BaNb2O4 (space group Pbcm) (gap: HSE06, wavelength: 589, thickness: 500) was studied in DFT-r2SCAN, where its computed Kane energy at the minimum direct band gap equals 0.52 eV. CuAlF₆ (space group R-3) (gap: HSE06, wavelength: 589, thickness: 500) was studied in r2SCAN+rVV10, where its computed Kane energy at the minimum direct band gap equals 0.00 eV. Y₂ThSiON₄ (space group I4/mcm) (gap: HSE06, wavelength: 589, thickness: 500) was studied in DFT-r2SCAN, where its computed Kane energy at the minimum direct band gap equals 0.00 eV. Within r2SCAN+rVV10, Rb₂VSe₃ (space group C2/m) (gap: HSE06, wavelength: 589, thickness: 500) is found to have a computed Kane energy at the minimum direct band gap of 0.00 eV.